First-principles data

CuIrTi2 (space group Fm-3m)
functional: r2SCAN
reflectance (450 nm): 47 %
reflectance (550 nm): 42 %
reflectance (633 nm): 38 %
reflectance (650 nm): 43 %

La4Sc3Se8Y (space group R-3m)
functional: r2SCAN
reflectance (450 nm): 11 %
reflectance (550 nm): 27 %
reflectance (633 nm): 48 %
reflectance (650 nm): 53 %

Al2CuY (space group R-3m)
functional: r2SCAN
reflectance (450 nm): 55 %
reflectance (550 nm): 54 %
reflectance (633 nm): 54 %
reflectance (650 nm): 54 %

BaGe6Rh3 (space group Cmcm)
functional: r2SCAN
reflectance (450 nm): 46 %
reflectance (550 nm): 45 %
reflectance (633 nm): 45 %
reflectance (650 nm): 45 %

BaCu2Si2 (space group I4/mmm)
functional: r2SCAN
reflectance (450 nm): 39 %
reflectance (550 nm): 39 %
reflectance (633 nm): 42 %
reflectance (650 nm): 42 %

PtTaTe5 (space group Cmcm)
functional: r2SCAN+rVV10
reflectance (450 nm): 40 %
reflectance (550 nm): 43 %
reflectance (633 nm): 44 %
reflectance (650 nm): 44 %

CrFe6Mn (space group R-3m)
functional: r2SCAN
reflectance (450 nm): 57 %
reflectance (550 nm): 59 %
reflectance (633 nm): 61 %
reflectance (650 nm): 60 %

NPtSc3 (space group Pnma)
functional: r2SCAN
reflectance (450 nm): 33 %
reflectance (550 nm): 32 %
reflectance (633 nm): 36 %
reflectance (650 nm): 37 %